First-principles data

(101) FeCo₄Al surface in C2/m, no. 12, slab: large by RPBE → E_ads(O) from RPBE -0.42 eV
ScMoO₄ in Pbcn, no. 60, Vac_{O}⁰ defect, in the oxygen-rich limit by r2SCAN → E_f 5.17 eV
K₃BiTe₃ in P2₁3, no. 198 by r2SCAN → B0 12 GPa
Cu₂ZnSiTe₂Se₂ in C2, no. 5, vanadium-on-silicon substitution by r²SCAN, against HSE06's band edges → energy of the defect's acceptor level (E_VBM = 0) 0.67 eV, deepest defect transition level, from the nearer of the VBM and CBM 0.67 eV